Calculated properties

crystal & symmetry & case & observed & method & calculated energy band gap [eV] \\
\hline
tetragonal LiCu₂TaSe₄ & P4̄2m, tetragonal & - & - & evGW@r2SCAN & 2.9 \\
monoclinic Cs₂Li₃Br₅ & C2/m, monoclinic & - & - & HISS+SOC & 5.9 \\
monoclinic WSb₂S(0 1 0) surface & C2/m, monoclinic & 7.9 Å film & - & PBEsol & 0.0 \\
MnRhTe & - & thin (110)-oriented layer, about 11 Å thick (on the ordered crystal's own axes), with Cd for the outermost Mn & - & r2SCAN & 0.0 \\
Co2Pt2NiAl & P4mm & (110) surface, 7.6 Å film & - & HSE03 & 0.0 \\
monoclinic Y₃Sc₂AlN₆(0 1 0) surface & C2/m, monoclinic & 14.7 Å film & - & HISS & 1.8 \\
tetragonal MgY₈S₄(1 0 1) surface & I4/m, tetragonal & 7.3 Å film & - & HSE06 & 0.0 \\
tetragonal Mg₃ZnO₄ & P4/nmm, tetragonal & - & - & vdW-DF3-opt2 & 2.6 \\
tetragonal LaPb(0 0 1) surface & I4₁/amd, tetragonal & 22.1 Å film & - & PBEsol & 0.0 \\
trigonal Fe₃Co₂Pt & P3̄m1, trigonal & - & - & HSE06 & 0.0 \\
triclinic PdSeI₂(0 1 0) surface & P1̄, triclinic & 19.0 Å film & - & LDA & 0.0 \\
K4OBr2 & I4/mmm & (100) surface, 10.2 Å film & - & HSE06 & 2.2 \\
hexagonal NbRuGe(112̄0) surface & P6̄m2, hexagonal & 10.6 Å film & - & r2SCAN+D3(BJ)+SOC & 0.0 \\
Zr2Se3Te & Cc & sheet, 2 layers & - & HSE06+D3 & 0.7 \\
Mo2RuTe4 & P-1 & (010) surface, 13.9 Å film & - & LAK & 0.4 \\
orthorhombic ZnSbI & Cmcm, orthorhombic & atomically thin sheet, 1 layer & - & r2SCAN+D3(BJ) & 1.1 \\
Ca2HfO4 & Pbam & - & - & LDA & 3.7 \\
hexagonal Ba₃IrC₃N₃(0001) surface & P6₃/m, hexagonal & 11.4 Å film & - & N12-SX & 0.5 \\
orthorhombic HgZnS₂(1 0 0) surface & Pna2₁, orthorhombic & 10.2 Å film & - & HSE06 & 2.1 \\
Ca₂LaAg₂Ge₂ & - & thin (112̄0)-oriented layer, about 11 Å thick (on the ordered crystal's own axes), with Li for the outermost Ag & - & PBEsol & 0.0 \\
trigonal Mn₂CoO₆ & P3̄1m, trigonal & atomically thin sheet, 1 layer & - & HSE03 & 2.6 \\
cubic Pt₃O₄(1 1 1) surface & Pm3̄n, cubic & 8.1 Å film & - & HSE03 & 0.0 \\
monoclinic As₂S₃ & C2/m, monoclinic & - & As2S3 (amorphous): optical gap 2.32 eV (300 K, liquid quenched) & TPSSh & 1.4 \\
orthorhombic InGaAlN₃ & Pmm2, orthorhombic & - & - & r2SCAN & 1.6 \\
orthorhombic RbKS(1 0 0) surface & Pnma, orthorhombic & 12.2 Å film & - & N12-SX & 2.1 \\
trigonal BaLa₂Se₃(101̄0) surface & P3̄m1, trigonal & 3.8 Å film & - & HSE06 & 0.0 \\
rhombohedral FrNbF₆(112̄0) surface & R3̄, rhombohedral & 12.2 Å film & - & HSEsol & 7.4 \\
K2GeF6 & Fm-3m & (111) surface, 14.2 Å film & - & TM & 6.2 \\
orthorhombic MoO₂Cl₂ & Pmc2₁, orthorhombic & - & - & HSE06 & 3.2 \\
orthorhombic Mg₄Zr₄ZnCd & Cmmm, orthorhombic & - & - & TPSS & 0.0 \\
orthorhombic SrNiO₃(0 0 1) surface & Pnma, orthorhombic & 5.3 Å film & - & HSE06 & 1.4 \\
orthorhombic Y₄ZnGa₃(1 0 0) surface & Imm2, orthorhombic & 7.9 Å film & - & r2SCAN+rVV10 & 0.0 \\